Task: estimate the DFT (PBEsol) result for a two-dimensional structure of ordered FeSe0.75S0.25 (remark: doubtful: the cell and its end members may not have kept one structure).
Answer: E_mix (reference: FeS and FeSe sheets of the same type) -3.952 meV/atom